compound  system  functional  remark  nuclear quadrupole interaction constant C_Q(¹¹⁵In) [MHz]
a-InGaZnO4 cooled at a rate of 3 × 10¹² K/s  In atom (bonded to 5 O at 2.06 to 2.26 Å), undefected host, quenched structure no. 2  r2SCAN with semicore states  such values missed their lab check, which had only other elements; a learned potential made the glass  -239